low-density non-crystalline InGaZnO4 (mass density 5.53 g/cm³), metal atom (of those within 4 Å) whose 1s level changes most at an O vacancy (charge +2) by LAK ΔSCF on r2SCAN geometries (remark: not checked against measurements; a learned potential made the glass; some sites include a lasting rearrangement of the glass) => site-to-site variation (1σ) in the Ga 2p core-level shift across the 10 sites where the atom in question is Ga 0.34 eV, site-to-site variation (1σ) in the In 3d core-level shift across the 14 sites where the atom in question is In 0.27 eV, site-to-site variation (1σ) in the Zn 2p core-level shift across the 8 sites where the atom in question is Zn 0.22 eV